{"formula": "Y3ThFe6Rh2Ge8", "sg": "Cm", "xc": "r²SCAN", "net magnetic moment μ [μB per atom]": 0.00}
{"formula": "SrCu2RhN3", "sg": "Pm", "xc": "r²SCAN", "net magnetic moment μ [μB per atom]": 0.00}
{"formula": "CaZr5C3", "sg": "P2/c", "xc": "r²SCAN", "remark": "the magnetic order is undecided", "net magnetic moment μ [μB per atom]": 0.01}
{"formula": "HfTiSe3", "sg": "Pnma", "xc": "r2SCAN+rVV10", "net magnetic moment μ [μB per atom]": 0.00}
{"formula": "LaCuSb2O5", "sg": "Pc", "xc": "r2SCAN+rVV10", "net magnetic moment μ [μB per atom]": 0.00}
{"formula": "CoPt2Te4", "sg": "Fd-3m", "xc": "vdW-DF-cx", "net magnetic moment μ [μB per atom]": 0.00}
{"formula": "Hf3MoAs6", "sg": "P21/m", "xc": "r2SCAN+rVV10", "net magnetic moment μ [μB per atom]": 0.00}
{"formula": "Ni4Al6O15(BO3)", "sg": "Pm", "xc": "r²SCAN", "net magnetic moment μ [μB per atom]": 0.00}
{"formula": "Rb3Au3Bi2", "sg": "R-3m", "xc": "r2SCANh", "net magnetic moment μ [μB per atom]": 0.00}
{"formula": "NiSnSb2S6", "sg": "P-1", "xc": "r2SCAN+rVV10", "net magnetic moment μ [μB per atom]": 0.00}
{"formula": "Au2CSe", "sg": "Pc", "xc": "r2SCAN+rVV10", "net magnetic moment μ [μB per atom]": 0.00}
{"formula": "NbMn3Al9", "sg": "P63/mmc", "xc": "r²SCAN", "net magnetic moment μ [μB per atom]": 0.00}